1. GeBr4 (space group I-42m), at 6 GPa: HSE06+D3 calculated smallest direct gap 3.755 eV
2. ilmenite-type CaSnO3, -1.5% (0001) biaxial strain: HSE06 hybrid DFT calculated smallest direct gap 5.302 eV, hole mass (harmonic mean over directions) 2.120 m_e, energy relative to the unstrained cell 6.319 meV/atom, mean in-plane stress, positive in tension -4.870 GPa
3. hexagonal Cs4K2SbP (space group P-6m2), +1% [0001] uniaxial strain: r2SCAN meta-GGA calculated smallest direct gap 0.635 eV
4. monoclinic CuGaTeS (space group Cc), -2% (001) biaxial strain: HSE06 hybrid DFT calculated smallest direct gap 1.792 eV, energy relative to the unstrained cell 4.818 meV/atom, mean in-plane stress, positive in tension -1.695 GPa